First-principles data

[r2SCAN+rVV10] Cr7V (No. 139), at a pressure of 2 GPa: density of states within about 0.2 eV of the Fermi energy = 0.531 states/eV per atom
[r²SCAN] BaLaMn2S5 (No. 123), +1.5% equibiaxial strain in (001), other strain components zero: density of states within about 0.2 eV of the Fermi energy = 0.148 states/eV per atom, electron spin polarization in an energy window around EF = 97.15 %, maximum local spin moment = 3.978 μB
[TM] HfAu5Zn4 (P4/mmm): density of states within about 0.2 eV of the Fermi energy = 0.389 states/eV per atom
[GGA-PBEsol] Al2NbPtTa4 (No. 6) (remark: doubtful): density of states within about 0.2 eV of the Fermi energy = 0.570 states/eV per atom
[r²SCAN] CoO6PbRu (No. 149), uniaxially strained by -2.25% along [0001]: density of states within about 0.2 eV of the Fermi energy = 0.323 states/eV per atom, electron spin polarization in an energy window around EF = 71.08 %, maximum local spin moment = 1.165 μB
[PBEsol+SOC] Ag2Ni7 (No. 189): density of states within about 0.2 eV of the Fermi energy = 1.794 states/eV per atom, maximum local spin moment = 0.726 μB, maximum absolute site-resolved orbital moment m_orb = 0.071 μB
[GGA-PBEsol] Ge2MoSi4W2 (No. 42): density of states within about 0.2 eV of the Fermi energy = 0.115 states/eV per atom
[r²SCAN] Rh3Sn4 (R-3m): density of states within about 0.2 eV of the Fermi energy = 0.718 states/eV per atom
[TASK] β-Cr2N (P-31m), at 8 GPa: density of states within about 0.2 eV of the Fermi energy = 0.962 states/eV per atom
[GGA-PBEsol] Ni2Rh5 (No. 139), at a pressure of 8 GPa: density of states within about 0.2 eV of the Fermi energy = 1.514 states/eV per atom, maximum local spin moment = 0.000 μB
[optB86b-vdW] CoSi2Ti5 (No. 115): density of states within about 0.2 eV of the Fermi energy = 1.299 states/eV per atom
[LDA] Nb3Te2 (No. 139), uniaxially strained by +1.5% along [110]: density of states within about 0.2 eV of the Fermi energy = 0.514 states/eV per atom